DFT results

| Formula | System | Method | Remark | Result |
|---|---|---|---|---|
| C on Ga's site with added H near the interface of Si3N4 on the polar faces of GaN | 0.5 Å into the GaN from interface 1, the Ga face, (0001), of GaN against Si3N4 | r2SCAN | one site in one model; one charge is only metastable; includes a wider rearrangement of the stack; the same calculation in HSE06 missed its lab check | thermodynamic charge-state transition energy (0/-1) from the valence band top of GaN 2.79 eV; thermodynamic charge-state transition energy (-1/-2) from the valence band top of GaN 2.93 eV |
| vacant N site close to the coherent, pseudomorphic Al₀.₂₅Ga₀.₇₅N/GaN(0001) interface | 1.0 Å into the Al0.25Ga0.75N from interface 1, the Ga face, (0001), of GaN against Al0.25Ga0.75N | HISS | one site in one model; the same calculation in HSE06 missed its lab check | thermodynamic charge-state transition energy (+3/+1) from the valence band top of GaN 0.91 eV; thermodynamic charge-state transition energy (+1/0) from the valence band top of GaN 3.65 eV; thermodynamic charge-state transition energy (0/-1) from the valence band top of GaN 3.70 eV |
| V_O + H near the HfO₂/GaN(0001) interface | 0.8 Å into the amorphous HfO2 from interface 1, the Ga face, (0001), of GaN against HfO2 | HSE06 | one site in one model; a metastable level; includes a wider rearrangement of the stack; this method missed its lab check | thermodynamic charge-state transition energy (0/-1) from the valence band top of GaN 2.68 eV |
| N-on-O substitution close to the Al₂O₃/GaN(0001) heterointerface | 1.8 Å into the amorphous Al2O3 from interface 2, the N face, (000-1), of GaN against Al2O3, at a site bonded to 3 Al | HSE06 | one site in one model; includes a wider rearrangement of the stack; this method missed its lab check | thermodynamic charge-state transition energy (+2/0) from the valence band top of GaN 0.56 eV; depth of the (+2/0) level below the GaN conduction band minimum 2.65 eV; +2/0 trap level above the valence band edge of amorphous Al₂O₃ 1.82 eV; trap level (+2/0) below EC of a-Al₂O₃ 3.62 eV |
| Ga dangling bond (backed by three N) with added NH2 near the interface of Al2SiO5 on GaN(0001) | 0.8 Å into the GaN from interface 1, the Ga face, (0001), of GaN against Al2SiO5 | HISS | one site in one model; a lower structure may be missing; the passivant also bonds to other atoms; its depth differs with its charge; the same calculation in HSE06 missed its lab check | thermodynamic charge-state transition energy (+2/0) from the valence band top of GaN 1.16 eV |
| H interstitial at SiO₂/polar GaN interfaces | 1.6 Å into the amorphous SiO2 from interface 1, the Ga face, (0001), of GaN against SiO2, bonded to 1 O at charge +1, bonded to 1 Ga at charge -1 | HSE06 | one site in one model; this method missed its lab check | thermodynamic charge-state transition energy (+1/-1) from the valence band top of GaN 2.48 eV; depth of the (+1/-1) level below the GaN conduction band minimum 0.73 eV; +1/-1 trap level above the valence band edge of amorphous SiO₂ 3.52 eV; trap level (+1/-1) below EC of a-SiO₂ 3.95 eV |
| vacant Al site close to the coherent, pseudomorphic Al₀.₅Ga₀.₅N/GaN(0001) interface | 6.0 Å into the Al0.5Ga0.5N from interface 2, the N face, (000-1), of GaN against Al0.5Ga0.5N, at a site bonded to 4 N | HISS | one site in one model; a metastable level in HSE06; a broken-symmetry spin state; the same calculation in HSE06 missed its lab check | thermodynamic charge-state transition energy (+1/0) from the valence band top of GaN 1.22 eV |